Simulation summary

CdHg3Se3Te [#160], As(Te), site fraction 1/4 by DFT (LDA) (remark: doubtful) => net spin magnetic moment per cell 0.001 Bohr magnetons, maximum local spin moment 0.000 Bohr magnetons
ReO3-type tungstia, Au(W), site fraction 1/8 by r2SCAN+rVV10 (remark: doubtful) => net spin magnetic moment per cell 0.333 Bohr magnetons, maximum local spin moment 0.032 Bohr magnetons
Li2CrO2F [P-3m1], Hg substituting for Li, 1 in 8 by DFT-PBEsol (remark: not the ground state) => net spin magnetic moment per cell 12.96 Bohr magnetons, maximum local spin moment 2.561 Bohr magnetons
Ga2AlN3 [P-4m2], neutral N vacancy (site 1 of 3), 48-atom cell by DFT-r2SCAN (remark: doubtful) => net spin magnetic moment per cell 1 Bohr magnetons
Cs2H6MnNa [#164], v(Na)^×, calculated in a cell of 60 atoms by HISS => net spin magnetic moment per cell 13 Bohr magnetons, maximum local spin moment 2.388 Bohr magnetons
rock-salt manganese mononitride, Nb(Mn), site fraction 1/16 by DFT-HSE06 (remark: not the ground state) => net spin magnetic moment per cell 57.09 Bohr magnetons, maximum local spin moment 3.766 Bohr magnetons
GeLa2MgO6 [#148], In(Ge), site fraction 1/4 by DFT-r2SCAN => net spin magnetic moment per cell 1 Bohr magnetons, maximum local spin moment 0.069 Bohr magnetons
ZnS [Cm], Co substituting for Zn (site 2 of 5), 1 in 15 by r2SCAN+rVV10 => net spin magnetic moment per cell 3 Bohr magnetons, maximum local spin moment 2.413 Bohr magnetons
strontium tungsten oxide [#15], Si(W), site fraction 1/4 by MS-B86bl => net spin magnetic moment per cell 2 Bohr magnetons, maximum local spin moment 0.474 Bohr magnetons
Pb3Sn3S4Se2 [P3m1], neutral Pb-on-Se antisite (next to 6 Sn), 36-atom cell by B1WC (remark: doubtful) => net spin magnetic moment per cell 0.500 Bohr magnetons, maximum local spin moment 0.048 Bohr magnetons
CuF6Pb [#2], Au(Cu), site fraction 1/4 by PBEsol+U (remark: doubtful: the run may have ended in a false, metastable or unconverged electronic or spin state) => net spin magnetic moment per cell 2 Bohr magnetons
Mn2SiW [#123], Ge(Si), site fraction 1/8 by MS-B86bl (remark: doubtful: the moment doesn't fit the electron count, so bands are partly filled on this k-mesh) => net spin magnetic moment per cell 0.612 Bohr magnetons, maximum local spin moment 0.049 Bohr magnetons
Hg2STe2Zn [#156], Cu(Hg) (next to 4 Te), site fraction 1/8 by DFT-HSE06 (remark: doubtful: the k-mesh, or the interpolation on it, may be too coarse) => net spin magnetic moment per cell 0.000 Bohr magnetons, maximum local spin moment 0.000 Bohr magnetons
Cd6SSe7Zn2 [#156], v(Cd)^× (site 4 of 6), calculated in a cell of 48 atoms by r2SCAN+D3(BJ)-ATM (remark: doubtful: the moment doesn't fit the electron count, so bands are partly filled on this k-mesh) => net spin magnetic moment per cell 1.111 Bohr magnetons, maximum local spin moment 0.222 Bohr magnetons
Na3O4Pu [#69], W(Pu), site fraction 1/4 by TASK => net spin magnetic moment per cell 10 Bohr magnetons, maximum local spin moment 4.045 Bohr magnetons
CaCdHP [#186], v(H)^×, calculated in a cell of 32 atoms by DFT-r2SCAN => net spin magnetic moment per cell 1 Bohr magnetons, maximum local spin moment 0.113 Bohr magnetons
strontium monofluorophosphate [#14], v(Sr)^×, calculated in a cell of 24 atoms by DFT-r2SCAN => net spin magnetic moment per cell 2 Bohr magnetons, maximum local spin moment 0.389 Bohr magnetons
Mn2CoAl [F-43m], W substituting for Co, 1 in 8 by DFT-PBEsol (remark: doubtful) => net spin magnetic moment per cell 13.09 Bohr magnetons, maximum local spin moment 2.467 Bohr magnetons
elpasolite-type F6FeK2Li, F(i)^×, calculated in a cell of 30 atoms by DFT (LDA) => net spin magnetic moment per cell 14 Bohr magnetons, maximum local spin moment 4.070 Bohr magnetons
Ca3MgO4 [#47], As(O) (site 2 of 3), site fraction 1/16 by DFT-PBEsol => net spin magnetic moment per cell 1 Bohr magnetons, maximum local spin moment 0.426 Bohr magnetons
AsNaSr [#216], v(Sr)^×, calculated in a cell of 24 atoms by r2SCAN+D4 => net spin magnetic moment per cell 2 Bohr magnetons, maximum local spin moment 0.201 Bohr magnetons
HgTe5Zn4 [#119], v(Zn)^× (site 1 of 2), calculated in a cell of 30 atoms by PBEsol+D3(BJ) (remark: doubtful: the moment doesn't fit the electron count, so bands are partly filled on this k-mesh) => net spin magnetic moment per cell 0.562 Bohr magnetons, maximum local spin moment 0.041 Bohr magnetons
Zr3Ni4Sb2As2 [Fmm2], neutral Ni-on-Zr antisite (10-fold site), 33-atom cell by DFT-PBEsol (remark: doubtful: it relaxed to a cell whose proportions differ from the given one's by over 8%) => net spin magnetic moment per cell 2.451 Bohr magnetons, maximum local spin moment 0.835 Bohr magnetons
CaMnCl6, neutral Mn-on-Cl antisite in a sheet, 32-atom cell by DFT-PBEsol (remark: doubtful: a label or description may not fit the structure that was computed) => net spin magnetic moment per cell 20 Bohr magnetons, maximum local spin moment 4.318 Bohr magnetons